DFT results

Q: What does HSE06 ΔSCF on r2SCAN+rVV10 geometries give for a surface Zr atom (bonded to 6 O, and to O of the adsorbate; 1.7 Å below the adsorbate-free surface's top heavy atom) beside reacted acetic acid (split into C2H3O2 (on Zr) and H (on O)) on hydroxylated m-ZrO2(-111) at a bridging OH coverage of 4.5 nm⁻² (coverage 0.75 × 10¹⁴ cm⁻²) (remark: its lab check passed, but had no case like this; its calibration, in a metal, may not carry over; other products may be lower; less sure for a transition metal in a compound)?
A: The Zr 3d5/2 XPS binding energy referred to the vacuum level of the surface before adsorption and calibrated to a single measured peak is 186.28 eV.